Q: What does r²SCAN give for orthorhombic Ag2SO4 (Fddd)?
A: The root-mean-square displacement of Ag along one axis at 0 K is 0.051 angstrom, the root-mean-square displacement of S along one axis at 0 K is 0.047 angstrom and the root-mean-square displacement of O along one axis at 0 K is 0.074 angstrom.

Q: What does r²SCAN give for K2ZnGe2O6 (C222_1, No. 20)?
A: The root-mean-square displacement of K along one axis at 0 K is 0.067 angstrom, the root-mean-square displacement of Zn along one axis at 0 K is 0.044 angstrom, the root-mean-square displacement of Ge along one axis at 0 K is 0.039 angstrom and the root-mean-square displacement of O along one axis at 0 K is 0.065 angstrom.

Task: estimate the r2SCAN+rVV10 result for CrP2Se6 (R3, No. 146).
Answer: root-mean-square displacement of Cr along one axis at 0 K 0.046 angstrom, root-mean-square displacement of P along one axis at 0 K 0.048 angstrom and root-mean-square displacement of Se along one axis at 0 K 0.047 angstrom

Task: estimate the r²SCAN result for GaAl2P3 (Cc, No. 9).
Answer: root-mean-square displacement of Ga along one axis at 0 K 0.042 angstrom, root-mean-square displacement of Al along one axis at 0 K 0.051 angstrom and root-mean-square displacement of P along one axis at 0 K 0.047 angstrom

Task: estimate the r2SCAN+rVV10 result for AuAsO2 (C2, No. 5).
Answer: root-mean-square displacement of Au along one axis at 0 K 0.037 angstrom, root-mean-square displacement of As along one axis at 0 K 0.040 angstrom and root-mean-square displacement of O along one axis at 0 K 0.065 angstrom

Task: estimate the r2SCAN+rVV10 result for Ag2CdSiTeSe3 (Cm, No. 8).
Answer: root-mean-square displacement of Ag along one axis at 0 K 0.059 angstrom, root-mean-square displacement of Cd along one axis at 0 K 0.051 angstrom, root-mean-square displacement of Si along one axis at 0 K 0.051 angstrom, root-mean-square displacement of Te along one axis at 0 K 0.045 angstrom and root-mean-square displacement of Se along one axis at 0 K 0.048 angstrom

Task: estimate the r²SCAN result for CuGaSe2 (P3m1, No. 156).
Answer: root-mean-square displacement of Cu along one axis at 0 K 0.054 angstrom, root-mean-square displacement of Ga along one axis at 0 K 0.045 angstrom and root-mean-square displacement of Se along one axis at 0 K 0.043 angstrom

Q: What does r2SCAN+U give for BaCrAsO6 (P312)?
A: The root-mean-square displacement of Ba along one axis at 0 K is 0.039 angstrom, the root-mean-square displacement of Cr along one axis at 0 K is 0.038 angstrom, the root-mean-square displacement of As along one axis at 0 K is 0.036 angstrom and the root-mean-square displacement of O along one axis at 0 K is 0.057 angstrom.

Q: What does r²SCAN give for Bi2O2S (Pnnm, No. 58)?
A: The root-mean-square displacement of Bi along one axis at 0 K is 0.035 angstrom, the root-mean-square displacement of O along one axis at 0 K is 0.057 angstrom and the root-mean-square displacement of S along one axis at 0 K is 0.065 angstrom.

Task: estimate the r2SCAN+U result for NiV3O8 (P1, No. 1).
Answer: root-mean-square displacement of Ni along one axis at 0 K 0.039 angstrom, root-mean-square displacement of V along one axis at 0 K 0.038 angstrom and root-mean-square displacement of O along one axis at 0 K 0.057 angstrom

Q: What does r2SCAN+U give for MnCr2F8 (I-42m, No. 121)?
A: The root-mean-square displacement of Mn along one axis at 0 K is 0.046 angstrom, the root-mean-square displacement of Cr along one axis at 0 K is 0.038 angstrom and the root-mean-square displacement of F along one axis at 0 K is 0.061 angstrom.

Q: What does r2SCAN+rVV10 give for Te2Se (P6_3mc, No. 186)?
A: The root-mean-square displacement of Te along one axis at 0 K is 0.044 angstrom and the root-mean-square displacement of Se along one axis at 0 K is 0.049 angstrom.

Task: estimate the r²SCAN result for ordered ZnSe0.2S0.8 (I-4m2, No. 119).
Answer: root-mean-square displacement of Zn along one axis at 0 K 0.047 angstrom, root-mean-square displacement of Se along one axis at 0 K 0.041 angstrom and root-mean-square displacement of S along one axis at 0 K 0.049 angstrom

Task: estimate the r²SCAN result for Li2MnSnS4 (Pc).
Answer: root-mean-square displacement of Li along one axis at 0 K 0.094 angstrom, root-mean-square displacement of Mn along one axis at 0 K 0.052 angstrom, root-mean-square displacement of Sn along one axis at 0 K 0.040 angstrom and root-mean-square displacement of S along one axis at 0 K 0.057 angstrom

Task: estimate the r²SCAN result for SiPN3 (P2_1, No. 4).
Answer: root-mean-square displacement of Si along one axis at 0 K 0.039 angstrom, root-mean-square displacement of P along one axis at 0 K 0.036 angstrom and root-mean-square displacement of N along one axis at 0 K 0.051 angstrom

Q: What does r2SCAN+rVV10 give for WOBr4 (I4, No. 79)?
A: The root-mean-square displacement of W along one axis at 0 K is 0.033 angstrom, the root-mean-square displacement of O along one axis at 0 K is 0.058 angstrom and the root-mean-square displacement of Br along one axis at 0 K is 0.050 angstrom.

Q: What does r2SCAN+U give for BiMnWO6 (Cc, No. 9)?
A: The root-mean-square displacement of Bi along one axis at 0 K is 0.033 angstrom, the root-mean-square displacement of Mn along one axis at 0 K is 0.040 angstrom, the root-mean-square displacement of W along one axis at 0 K is 0.029 angstrom and the root-mean-square displacement of O along one axis at 0 K is 0.058 angstrom.

Q: What does r²SCAN give for beta-Li3PO4 (Pmn2_1, No. 31)?
A: The root-mean-square displacement of Li along one axis at 0 K is 0.079 angstrom, the root-mean-square displacement of P along one axis at 0 K is 0.041 angstrom and the root-mean-square displacement of O along one axis at 0 K is 0.056 angstrom.

Task: estimate the r²SCAN result for Mn2CrVSe6 (R3, No. 146).
Answer: root-mean-square displacement of Mn along one axis at 0 K 0.046 angstrom, root-mean-square displacement of Cr along one axis at 0 K 0.044 angstrom, root-mean-square displacement of V along one axis at 0 K 0.046 angstrom and root-mean-square displacement of Se along one axis at 0 K 0.043 angstrom

Q: What does r2SCAN+U give for NiCo2SiO4 (Cm, No. 8)?
A: The root-mean-square displacement of Ni along one axis at 0 K is 0.046 angstrom, the root-mean-square displacement of Co along one axis at 0 K is 0.045 angstrom, the root-mean-square displacement of Si along one axis at 0 K is 0.042 angstrom and the root-mean-square displacement of O along one axis at 0 K is 0.056 angstrom.

Q: What does r²SCAN give for ZnBeSe2 (Cm)?
A: The root-mean-square displacement of Zn along one axis at 0 K is 0.047 angstrom, the root-mean-square displacement of Be along one axis at 0 K is 0.069 angstrom and the root-mean-square displacement of Se along one axis at 0 K is 0.040 angstrom.

Q: What does r2SCAN+rVV10 give for SbAs2P (Pm, No. 6)?
A: The root-mean-square displacement of Sb along one axis at 0 K is 0.042 angstrom, the root-mean-square displacement of As along one axis at 0 K is 0.047 angstrom and the root-mean-square displacement of P along one axis at 0 K is 0.054 angstrom.

Task: estimate the r2SCAN+U result for SrFeRuO6 (P312, No. 149).
Answer: root-mean-square displacement of Sr along one axis at 0 K 0.042 angstrom, root-mean-square displacement of Fe along one axis at 0 K 0.037 angstrom, root-mean-square displacement of Ru along one axis at 0 K 0.033 angstrom and root-mean-square displacement of O along one axis at 0 K 0.057 angstrom

Task: estimate the r²SCAN result for ε-Co3N.
Answer: root-mean-square displacement of Co along one axis at 0 K 0.040 angstrom and root-mean-square displacement of N along one axis at 0 K 0.052 angstrom